DFT results

compound  system  functional  remark  result
ferroelectric Pca2_1 HfO$_2$(111) film sandwiched between Ru(0001) electrodes under short-circuit conditions  6 cation planes thick, hcp Ru strained to fit the film, abrupt single-domain model, polarization counted from cubic fluorite, with 1/2 N added for each outermost cation at its top interface  PBEsol with a finer k-mesh on r2SCAN+rVV10 geometries  not checked against measurements  energy difference between the polarities (polarized up minus down) -0.41 J/m²
a shorted capacitor of tetragonal (P4mm) PbZr0.5Ti0.5O3 (001) between Pd(001) electrodes  16 cation planes thick, ending in (Zr,Ti)O2 below and PbO above, ordered alloy, fcc Pd strained to fit the film, single domain  r2SCAN+rVV10  not checked against measurements; an interface reacted  energy difference between the polarities (polarized up minus down) -1.09 J/m²; voltage on the top electrode that makes both polarities equally stable (to first order) 0.68 V
shorted capacitor of polar (Pca21) ZrO2 (001) on Ti-ended TiN(111) and under Mo(110)  8 cation planes thick, rock-salt TiN and bcc Mo strained to fit the film, abrupt single-domain model, polarization counted from cubic fluorite  PBEsol on r2SCAN+rVV10 geometries  not checked against measurements  energy difference between the polarities (polarized up minus down) -0.54 J/m²